Q: What does HSE06+D3(BJ) give for HfSeTe in P3m1?
A: The density of states within about 0.4 eV of the Fermi level is 0.130 states/eV per atom.

Q: What does PBEsol give for a cadmium atom occupying a calcium lattice site (3-fold site) in AuPt₅Ca₈ in I4̄ (on 1 of 16 sublattice sites)?
A: The density of states within about 0.4 eV of the Fermi level is 0.385 states/eV per atom.

Q: What does r2SCAN give for a magnesium atom occupying an aluminum lattice site in cubic Al₃Ti (on 1 of 24 sublattice sites)?
A: The density of states within about 0.4 eV of the Fermi level is 0.510 states/eV per atom.

Task: estimate the HSE06 result for Fe4CoGa2 in R-3m.
Answer: density of states within about 0.4 eV of the Fermi level 0.348 states/eV per atom, spin polarisation near the Fermi level -44.59 % and largest spin moment on one atom 2.984 μB

Task: estimate the PBEsol result for Co₂RhNb₈Sb₄ in I4̄2m.
Answer: density of states within about 0.4 eV of the Fermi level 0.775 states/eV per atom

Task: estimate the r2SCAN result for a neutral rhodium vacancy in RhMnCaP₂ in I4̄m2 (supercell size: 25 atoms).
Answer: density of states within about 0.4 eV of the Fermi level 0.547 states/eV per atom

Task: estimate the PBEsol result for a magnesium atom occupying an aluminum lattice site in D03 AlFe₃ (on 1 of 8 sublattice sites).
Answer: density of states within about 0.4 eV of the Fermi level 1.059 states/eV per atom, spin polarisation near the Fermi level -22.78 %, net spin moment of the cell 46.92 μB and largest spin moment on one atom 2.302 μB

Q: What does r²SCAN+SOC give for Sc substituting for Hf (16-fold site) in HfCr3 in C2/m (1 in 9)?
A: The density of states within about 0.4 eV of the Fermi level is 0.752 states/eV per atom.

Q: What does r²SCAN+SOC give for HfZr3SeTe7 in Pm?
A: The density of states within about 0.4 eV of the Fermi level is 0.233 states/eV per atom.

Task: estimate the r²SCAN+SOC result for a zirconium atom occupying a calcium lattice site in InCu₄Ca in F4̄3m (on 1 of 4 sublattice sites).
Answer: density of states within about 0.4 eV of the Fermi level 0.339 states/eV per atom

Q: What does MS-PBEl give for a neutral native hafnium interstitial in Pt₃Hf₅ in P6₃/mcm (supercell size: 32 atoms)?
A: The density of states within about 0.4 eV of the Fermi level is 0.892 states/eV per atom.

Task: estimate the HSE06 result for an aluminum atom occupying a silicon lattice site (next to 4 Ir and 1 Si) in RhIr₃La₂Si₄ in C222 (on 1 of 12 sublattice sites).
Answer: density of states within about 0.4 eV of the Fermi level 0.287 states/eV per atom

Task: estimate the SG4 result for Pd₃Se₄ in C2/m.
Answer: density of states within about 0.4 eV of the Fermi level 0.510 states/eV per atom

Q: What does r2SCAN give for ε-SnAg₃ in Pmmn?
A: The density of states within about 0.4 eV of the Fermi level is 0.246 states/eV per atom.

Task: estimate the LDA (VWN) result for a germanium atom occupying an indium lattice site in InPd₃ in Pm3̄m (on 1 of 8 sublattice sites).
Answer: density of states within about 0.4 eV of the Fermi level 0.760 states/eV per atom

Q: What does HSE06 give for an arsenic atom occupying a nitrogen lattice site (next to 2 Mg and 4 Zr) in Zr₃MgN₄ in I4/mmm (on 1 of 20 sublattice sites)?
A: The density of states within about 0.4 eV of the Fermi level is 0.180 states/eV per atom.

Task: estimate the HSE12 result for a neutral palladium-on-magnesium antisite in Au₅Pd₅Mg₂ in C2/m (supercell size: 36 atoms).
Answer: density of states within about 0.4 eV of the Fermi level 0.232 states/eV per atom

Task: estimate the r²SCAN+rVV10+SOC result for Zn₇Pd₂Zr₃ in C2/m.
Answer: density of states within about 0.4 eV of the Fermi level 0.793 states/eV per atom

Task: estimate the r2SCAN result for Zr2Ir2NiCuAl2 in P-4m2.
Answer: density of states within about 0.4 eV of the Fermi level 0.605 states/eV per atom

Q: What does WC give for an arsenic atom occupying an oxygen lattice site (3-fold site) in CuSrO₂ in Cmcm (on 1 of 16 sublattice sites)?
A: The density of states within about 0.4 eV of the Fermi level is 0.239 states/eV per atom.

Task: estimate the PBEsol result for a hydrogen atom occupying a nitrogen lattice site in θ-TaN (on 1 of 18 sublattice sites).
Answer: density of states within about 0.4 eV of the Fermi level 0.225 states/eV per atom

Q: What does r2SCAN give for Au5Ag in P4/mmm?
A: The density of states within about 0.4 eV of the Fermi level is 0.280 states/eV per atom.

Task: estimate the AM05 result for an aluminum atom occupying a boron lattice site in Ni₂B in I4/mcm (with 6.25% aluminum).
Answer: density of states within about 0.4 eV of the Fermi level 0.666 states/eV per atom

Task: estimate the HSE06 result for Al₆AuBa in P4/mmm.
Answer: density of states within about 0.4 eV of the Fermi level 0.222 states/eV per atom

Q: What does WC give for a gold atom occupying a rhodium lattice site (14-fold site) in Ga₄Rh₃ in R3̄m (on 1 of 12 sublattice sites)?
A: The density of states within about 0.4 eV of the Fermi level is 0.402 states/eV per atom.

Q: What does HSE12s give for V substituting for Ti in TiIr3 in P63/mmc (1 in 6)?
A: The density of states within about 0.4 eV of the Fermi level is 0.512 states/eV per atom.

Q: What does HSE06 give for a molybdenum atom occupying a vanadium lattice site in VTi₂CN₂ in I4/mmm (on 1 of 5 sublattice sites)?
A: The density of states within about 0.4 eV of the Fermi level is 0.289 states/eV per atom.

Q: What does rVV10 give for a neutral Se-on-W antisite in WVS3Se in Imm2 (24-atom cell)?
A: The density of states within about 0.4 eV of the Fermi level is 0.383 states/eV per atom, the spin polarisation near the Fermi level is -14.32 %, the net spin moment of the cell is 3.652 μB and the largest spin moment on one atom is 0.859 μB.

Task: estimate the mBEEF result for NbTa₂N₃ in P6₃/mmc.
Answer: density of states within about 0.4 eV of the Fermi level 0.263 states/eV per atom

Task: estimate the r2SCAN result for Zn₆HfY in P6̄m2.
Answer: density of states within about 0.4 eV of the Fermi level 0.396 states/eV per atom

Q: What does PBEsol give for a neutral nickel vacancy (site 2 of 3) in CuNi₄Y₂As₃ in P4̄m2 (supercell size: 30 atoms)?
A: The density of states within about 0.4 eV of the Fermi level is 0.550 states/eV per atom.

Q: What does HSE06 give for a neutral gold vacancy (site 3 of 3) in Ga₃InAu₄Sr₂ in P4̄m2 (supercell size: 30 atoms)?
A: The density of states within about 0.4 eV of the Fermi level is 0.394 states/eV per atom.